First-principles data

(100) face of bare copper, ordered monolayer of the phosphonic acid C6H7O3P (R-PO(OH)2 → RPO3* + H2, R = phenyl), 5.26 × 10¹⁴ molecules/cm², 2 per cell
functional: r2SCAN+rVV10 on rev-vdW-DF2 geometries
remark: not checked against measurements
grafting energy per molecule from the vapour onto the ungrafted surface (favourable when negative): -1.07 eV
work function of the surface without the monolayer: 4.66 eV

pristine α-Al2O3(0001), ordered monolayer of the phosphonic acid C8H19O3P (R-PO(OH)2 → RPO3H* + H*, R = octyl, H* on a surface anion), 5.11 × 10¹⁴ molecules/cm², 1 per cell
functional: BEEF-vdW on rev-vdW-DF2 geometries
remark: not checked against measurements; protons moved, so the layer isn't quite the equation's product; includes a rearrangement of the surface
grafting energy per molecule from the vapour onto the ungrafted surface (favourable when negative): -3.18 eV

(110) face of bare molybdenum, ordered monolayer of the thiol C12H26S (R-SH → RS* + ½ H2, R = dodecyl), 4.77 × 10¹⁴ molecules/cm², 1 per cell
functional: optB88-vdW on rev-vdW-DF2 geometries
remark: not checked against measurements
grafting energy per molecule from the vapour onto the ungrafted surface (favourable when negative): -3.75 eV

hydroxylated (0001) surface of α-quartz SiO2 (geminal silanols, 9.7 OH/nm²), ordered monolayer of the aminosilane C8H21NSi (O-H* + R-SiMe2(NMe2) → O-SiMe2R* + HNMe2, R = butyl), 1.95 × 10¹⁴ molecules/cm², 2 per cell
functional: r2SCAN+rVV10 on rev-vdW-DF2 geometries
remark: not checked against measurements
grafting energy per molecule from the vapour onto the ungrafted surface (favourable when negative): -0.89 eV